Computed values

| Compound | Space group | System | Functional | Result |
|---|---|---|---|---|
| wurtzite-stannite Ag2HgSnSe4 | - | substitutional silicon impurity at the tin site, on 1 of 4 sublattice sites | r2SCAN | a 8.378 Å; unit-cell edge length b 7.452 Å; c-axis lattice parameter 7.065 Å; mean dopant-site bond length (CN = 4) 2.301 Å; relative change in volume per atom -2.223 % |
| MoSiGe | Cmmm, orthorhombic | - | r2SCAN | a 4.619 Å; unit-cell edge length b 8.006 Å; c-axis lattice parameter 4.613 Å; theoretical density 7.658 g cm⁻³; nearest-neighbor distance averaged over all atoms 2.618 Å; average nearest-neighbor distance around Mo (CN = 10) 2.660 Å |